Calculated properties

* tetragonal ordered W0.75Mo0.25O3 in P4, #75: PBEsol lowest zone-centre optic mode frequency (negative when imaginary) -203.2 cm^-1